Calculated properties

[DFT (PBEsol)] Co2Ge2Lu (I4/mmm), (100)-oriented surface, slab thickness = 7.7 Å: surface energy γ = 2.04 J/m2
[TPSS] SiTaTe (P4/nmm), Se(Te) center, 1/8 substitution: average DOS within approximately ±0.4 eV of the Fermi level = 0.427 states/eV per atom
[v2-sregTM] BrCl4Na5 (C2/m), (110)-oriented surface, slab thickness = 11.4 Å: electron affinity χ = 1.96 eV
[EAM (force field)] CoNiPt2 (R-3m): shear modulus (VRH average) = 62.58 GPa, VRH Young's modulus = 171.6 GPa, C11 = 326.6 GPa, C12 = 185.0 GPa, C13 = 162.5 GPa, C33 = 325.7 GPa
[optB86b-vdW] GaI2 (Cm), Br(I) center (site 3 of 3), 1/16 substitution (remark: doubtful: it includes the strain energy of another functional's geometry): ΔE_sub = -0.37 eV
[r2SCAN meta-GGA] Ca4N2ClI (R-3m), (11-20) surface, 5.5 Å film: ionization potential (IP) = 3.01 eV
[r2SCAN meta-GGA] PV3 (Pm-3n): lattice parameter along the a axis = 4.600 Å
[HSE06 hybrid DFT] Ba3Lu2O6 (I4/mmm): calculated min. direct gap = 3.892 eV